{"compound": "tetragonal HfZr₂C₃(110) surface", "space_group": "No. 139", "system": "thickness t = 9.3 Å", "method": "HSE06", "remark": "doubtful: it includes the strain energy of another functional's geometry", "surface energy [J/m²]": 1.8}
{"compound": "TiRuSi", "space_group": "Pnma", "system": "(010) surface, 3.9 Å film", "method": "r2SCAN+D3(BJ)+SOC", "remark": "doubtful: it includes the strain energy of another functional's geometry", "surface energy [J/m²]": 2.6}
{"compound": "tetragonal CeNi₂P₂(100) surface", "space_group": "No. 139", "system": "thickness t = 5.8 Å", "method": "PBEsol", "surface energy [J/m²]": 1.8}
{"compound": "Ag2GeO3", "space_group": "Cmc21", "system": "(100) surface, 4.8 Å film", "method": "MACE-MPA-0 (machine-learned potential)", "surface energy [J/m²]": 0.2}
{"compound": "tetragonal RbLi₂F₃(100) surface", "space_group": "No. 139", "system": "thickness t = 7.7 Å", "method": "optPBE-vdW", "remark": "doubtful: it includes the strain energy of another functional's geometry", "surface energy [J/m²]": 0.5}
{"compound": "monoclinic Ta₃WMo(010) surface", "space_group": "No. 12", "system": "thickness t = 9.1 Å", "method": "HSE06", "remark": "doubtful: it includes the strain energy of another functional's geometry", "surface energy [J/m²]": 3.0}
{"compound": "trigonal Ni₂Zn₂Ge(101̄0) surface", "space_group": "No. 164", "system": "thickness t = 10.2 Å", "method": "BEEF-vdW", "remark": "doubtful: it includes the strain energy of another functional's geometry", "surface energy [J/m²]": 1.4}
{"compound": "orthorhombic HfZrBi(100) surface", "space_group": "No. 62", "system": "thickness t = 11.2 Å", "method": "BLYP", "remark": "doubtful: it includes the strain energy of another functional's geometry", "surface energy [J/m²]": 1.3}